Q: What does r2SCAN give for 193Ir Mössbauer spectroscopy of InIrPtZr (I-4m2)?
A: The Ir Mössbauer isomer shift with respect to iridium metal is -0.31 mm/s.

Task: estimate the r2SCAN result for 193Ir Mössbauer spectroscopy of Au$_{3}$IrZn$_{4}$ (P4/mmm).
Answer: Ir Mössbauer isomer shift with respect to iridium metal -1.26 mm/s

Q: What does r2SCAN give for the 193Ir Mössbauer spectrum of CaIrGe (P4/nmm)?
A: The Ir Mössbauer isomer shift with respect to iridium metal is -0.43 mm/s.

Task: estimate the r2SCAN result for 193Ir Mössbauer spectroscopy of Ba$_{3}$IrO$_{9}$RuYb (P6$_{3}$mc).
Answer: Ir Mössbauer isomer shift with respect to iridium metal -0.57 mm/s